DFT results

When SrCaRu2SiGe (space group P4mm) is calculated with PET-OMAD-S (machine-learned potential), the volume is 20.9 Å³ per atom. When CaAuH3 (space group R3m) is calculated with HSE12s, the volume is 12.9 Å³ per atom. We ran MS1 on BeCd2O3 (space group Imm2) and found that its volume is 12.6 Å³ per atom. When Ge3Pb3C2 (space group Pmm2) is calculated with LDA, the volume is 20.5 Å³ per atom. We ran GGA-PBEsol on cubic perovskite CsMgCl3 and found that its volume is 25.5 Å³ per atom. When WMnCrAl (space group F-43m) is calculated with MACE-MPA-0 (machine-learned potential), the volume is 13.2 Å³ per atom. When Ta3Rh5 (space group Cmmm) is calculated with HISS, the volume is 15.0 Å³ per atom. We ran HSE on Ga5Al2As4Sb3 (space group R3m) (-1.5% biaxial strain in the (10-10) plane) and found that its volume is 25.0 Å³ per atom.